Simulation summary

We ran HSE06 on Ba2PI [R-3m] and found that its computed least direct gap is 1.98 eV. We ran r2SCAN+rVV10 on GaGeF7 [C2221] and found that its computed least direct gap is 4.79 eV. We ran HSE06 on Cd2SeI2 [I-4m2] and found that its computed least direct gap is 2.51 eV and its computed band gap with spin-orbit coupling is 2.23 eV. We ran HSE06 on NASICON-type Zr2Na4Ge3O12 and found that its computed least direct gap is 5.60 eV, its density is 3.90 g/cm³ and its energy above competing phases is 9 meV/atom.